Simulation summary

optB88-vdW//r2SCAN+rVV10 gives the reaction Ru(C6H6)(chd) → Ru(C6H6)* + chd (Ru(C6H6)(chd) = (benzene)(1,3-cyclohexadiene)ruthenium) at a full inhibitor layer of acetic acid (bound by AcOH + NH2* → C2H3O2* + NH3; 4.3 per nm²), less one molecule per cell, on NH2/NH-terminated amorphous Si3N4 (4.3 NH2/nm², 4.3 NH/nm²) (1.16 nm² supercell) (remark: not checked against measurements; from a constrained structure, not a true saddle; its edge-sharing tetrahedra may be unusually reactive; one patch of a glass that a learned potential made; the constraint may raise the top; the slab has a lower form) an E_TS − E(separated reactants) of 2.30 eV, an activation energy E_a referenced to the adsorbed state of 3.34 eV and a change in transition-state energy due to the inhibitor (inhibited − uninhibited, most favorable site on each) of 0.85 eV.
optB88-vdW//r2SCAN+rVV10 gives the reaction O-[C5H15N2Si]* + Ru(EtCp)2 → O-Ru(EtCp)* + [C5H15N2Si]EtCp (Ru(EtCp)2 = bis(ethylcyclopentadienyl)ruthenium) at a full inhibitor layer of tris(dimethylamino)(methyl)silane (bound by SiMe(NMe2)3 + H* → SiC5H15N2* + C2H7N; 1.4 per nm²), less one molecule per cell, on OH-terminated amorphous SiO2 (4.1 OH nm⁻²) (1.45 nm² supercell) (remark: not checked against measurements; from a constrained structure, not a true saddle; one patch of a glass that a learned potential made; the slab has a lower form) an E_TS − E(separated reactants) of 3.72 eV and an activation energy E_a referenced to the adsorbed state of 5.17 eV.
optB88-vdW//r2SCAN+rVV10 gives the reaction Hf(NMe2)4 → C8H23HfN4* + H* (by C-H scission; Hf(NMe2)4 = tetrakis(dimethylamido)hafnium) at a full inhibitor layer of isopropanol (bound by iPrOH → C3H7O* + ½ H2; 3.8 per nm²) on Ru(0001) (clean surface) (1.57 nm² supercell) (remark: not checked against measurements; an unconfirmed saddle; the inhibitors move aside, over an unknown barrier) an E_TS − E(separated reactants) of 0.52 eV, an activation energy E_a referenced to the adsorbed state of 1.30 eV and a change in transition-state energy due to the inhibitor (inhibited − uninhibited, most favorable site on each) of 3.25 eV.
optB88-vdW//r2SCAN+rVV10 gives the reaction HfCp(NMe2)3 → C11H22HfN3* + H* (by C-H scission; HfCp(NMe2)3 = (cyclopentadienyl)tris(dimethylamido)hafnium) at a full inhibitor layer of trimethoxy(phenyl)silane (bound by SiPh(OMe)3 → SiC9H13O3* + ½ H2; 1.3 per nm²), less one molecule per cell, on bare W(110) (1.48 nm² cell) (remark: not checked against measurements; an unconfirmed saddle) an E_TS − E(separated reactants) of -1.02 eV, an activation energy E_a referenced to the adsorbed state of 0.56 eV and a change in transition-state energy due to the inhibitor (inhibited − uninhibited, most favorable site on each) of 1.50 eV.